Calculated properties

1. tetragonal La3Zn2N3P2 [I4/mmm, tetragonal]: DFT (r2SCAN) heat of formation -0.97 eV per atom
2. trigonal HfTa2SiC4 [P3m1, trigonal]: PET-OMAD-S (machine-learned potential) heat of formation -0.03 eV per atom
3. tetragonal TaNbAu8 [P4/m, tetragonal]: hybrid DFT (HSE06) (remark: doubtful: it includes the strain energy of another functional's geometry) heat of formation 0.03 eV per atom
4. cubic KAl6 [Pm-3m, cubic]: DFT (LDA) heat of formation 0.38 eV per atom
5. tetragonal ScMn2Ga4 [I4/mmm, tetragonal]: AM05 (remark: doubtful: it includes the strain energy of another functional's geometry) heat of formation -0.33 eV per atom
6. orthorhombic CaPdIn4 [Cmcm, orthorhombic]: BEEF-vdW (remark: doubtful: it includes the strain energy of another functional's geometry) heat of formation -0.38 eV per atom
7. SrPbHf2O6 [Imm2]: DFT (PBEsol) heat of formation -3.09 eV per atom
8. MgCd2Zn3S6 [P3m1], P3m1 order with 7% unlike pairs: hybrid DFT (HSE06) heat of formation -0.96 eV per atom
9. orthorhombic MgHgO2 [Pmmn, orthorhombic]: revTPSS (remark: doubtful: it includes the strain energy of another functional's geometry) heat of formation -1.41 eV per atom
10. In3Al5PAs7 [Pm]: DFT (LDA) (remark: doubtful: it includes the strain energy of another functional's geometry) heat of formation -0.37 eV per atom
11. monoclinic La2Ni2Au3 [C2/m, monoclinic]: MACE-MPA-0 (machine-learned potential) heat of formation -0.57 eV per atom
12. orthorhombic IrTl2SbO8 [Cmmm, orthorhombic]: AM05 (remark: doubtful: it includes the strain energy of another functional's geometry) heat of formation -0.80 eV per atom
13. tetragonal Li2MgGeTe4 [I-4, tetragonal]: PET-OMat-S (machine-learned potential) heat of formation -0.63 eV per atom
14. orthorhombic Co3Ni5 [Pmm2, orthorhombic]: MS0 (remark: doubtful: it includes the strain energy of another functional's geometry) heat of formation -0.02 eV per atom
15. orthorhombic Sb5Ga3As8 [Pmm2, orthorhombic]: DFT (r2SCAN) heat of formation 0.09 eV per atom
16. Ir2GaB2 [I4/mmm]: DFT (PBEsol) heat of formation -0.31 eV per atom